Calculated properties

| Compound | Symmetry | Functional | Remark | Highest optical phonon frequency at Γ [cm-1] |
|---|---|---|---|---|
| BaAlF5 | P212121 | r2SCAN | without LO-TO splitting | 703 |